According to transition-state theory on r2SCAN+rVV10, the reaction O-H* + HfCp(NMe2)3 → O-Hf(C5H5)(NMe2)2* + HNMe2 (HfCp(NMe2)3 = (cyclopentadienyl)tris(dimethylamido)hafnium) at a full inhibitor layer of benzotriazole (bound by benzotriazole + OH* → C6H4N3* + H2O; 2.1 per nm²) on amorphous SiO2 with 4.1 OH per nm² (1.45 nm² cell, gas at 10 Pa) (remark: not checked against measurements; from a constrained structure, not a true saddle; one patch of a glass that a learned potential made; the slab has a lower form; the top may be a constrained point on the way into the layer; with estimated vibrations) has an Arrhenius activation energy of the reaction from the adsorbed state at 250 °C of 0.38 eV, a log10 of the first-order pre-exponential factor for reaction of the adsorbed species in s⁻¹ at 250 °C of 12.1, a log10 of the surface reaction rate constant relative to the adsorbed state, k in s⁻¹, T = 250 °C of 8.4, a log10(k_−1/s⁻¹) for the reverse step at 250 °C of 4.1 and a log10 of the reaction probability per impingement at T = 250 °C of -2.3.